How well do first-principles methods describe Cs2MoBr6 (Fm-3m)?

Lattice constant a. In the lab it is 10.7 Å (cubic). Calculations give 10.81 Å with r²SCAN.